Computed values

* layer of Ag3Pd on the (111) face of silver (strain −1%, temperature 30 °C): RPBE energies in a Boltzmann average over cells with 0 to 3 CO θ_CO 0.25 ML